1. AlN in the flat-layer P6_3/mmc-type hexagonal structure (planarity imposed), with Ca on 12.5% and Sn on 12.5% of cation sites, 0 GPa, Al36Ca6Sn6N48 quasirandom supercell, single configuration: r2SCAN (remark: not checked against measurements) energy relative to the wurtzite phase 249.8 meV per formula unit
2. N2H4* → 2 NH2* on F-precovered Mo(321) (10.8 F/nm²), simulation cell of 1.11 nm² in the surface plane: optB88-vdW//rev-vdW-DF2 (remark: the same calculation in rev-vdW-DF2 missed its lab check on clean surfaces' barriers) reverse activation barrier from the separately adsorbed products 2.71 eV, energy of the transition state less that on the clean surface, both relative to the gas 1.06 eV